First-principles data

Calculations on Ge1 S6 Si2 [C2/c, #15] (evaluated at temperature T = 300 K) with r2SCAN yield a frequency below which heat is carried in 100 nm grains (50%) of 56 cm-1 and a frequency below which heat is carried in 100 nm grains (90%) of 161 cm-1.

With r2SCAN+U, we obtain for Ni9 O10 [P-1, #2] (evaluated at temperature T = 300 K) a frequency below which heat is carried in 100 nm grains (50%) of 106 cm-1 and a frequency below which heat is carried in 100 nm grains (90%) of 224 cm-1.

Calculations on gallium selenate [R-3, #148] (evaluated at temperature T = 300 K) with r2SCAN yield a frequency below which heat is carried in 100 nm grains (50%) of 51 cm-1 and a frequency below which heat is carried in 100 nm grains (90%) of 193 cm-1.

With r2SCAN, we obtain for Al1 Co4 Cu1 Se8 [F-43m, #216] (evaluated at temperature T = 300 K) a frequency below which heat is carried in 100 nm grains (50%) of 65 cm-1 and a frequency below which heat is carried in 100 nm grains (90%) of 139 cm-1.

With r2SCAN+U, we obtain for RbWO(P2O7) [P21/c] (at 300 K) a frequency below which heat is carried in 100 nm grains (50%) of 52 cm-1 and a frequency below which heat is carried in 100 nm grains (90%) of 364 cm-1.

With r2SCAN, we obtain for AgCrSnSe4 [Imma] (at 600 K) a frequency below which heat is carried in 100 nm grains (50%) of 36 cm-1 and a frequency below which heat is carried in 100 nm grains (90%) of 116 cm-1.

With r2SCAN, we obtain for barium metasilicate [C2/c, #15] (evaluated at temperature T = 600 K) a frequency below which heat is carried in 100 nm grains (50%) of 49 cm-1 and a frequency below which heat is carried in 100 nm grains (90%) of 192 cm-1.

With r2SCAN+rVV10, we obtain for K1 S2 Sb1 [C2/c, #15] (evaluated at temperature T = 300 K) a frequency below which heat is carried in 100 nm grains (50%) of 39 cm-1 and a frequency below which heat is carried in 100 nm grains (90%) of 161 cm-1.